Calculated properties

Crystal & Space group & System & Method & Result \\
\hline
AlTi7N8 & Fm-3m & (100) surface & RPBE & adsorption energy of H by RPBE -0.10 eV \\
Mg$_{2}$HfSn$_{2}$Se$_{8}$ & C2/m, no. 12 & - & r2SCAN+rVV10 & net moment 0.0 μB per atom \\
Cs$_{6}$Ag$_{3}$Ta$_{2}$AsTe$_{4}$S$_{8}$ & Fddd, no. 70 & - & r2SCAN+rVV10 & energy of formation -1.0 eV per atom \\
Zr$_{2}$CdO & P6$_{3}$/mmc, no. 194 & - & r²SCAN & energy of formation -1.4 eV per atom \\
MoS3 & Ama2 & - & r2SCAN+rVV10 & computed band gap 0.9 eV \\
NaY$_{7}$Ag$_{2}$Si$_{6}$As$_{4}$ & R3m, no. 160 & (10-11)-oriented surface & r²SCAN & surface energy 1.1 J/m² \\
Fe3AlSi5 & Cmm2 & (010) surface, no spin & r²SCAN & surface energy 2.2 J/m² \\
Li$_{6}$Ga$_{5}$N$_{7}$ & R3m, no. 160 & - & r²SCAN & shear modulus 101 GPa; Young's modulus 242 GPa \\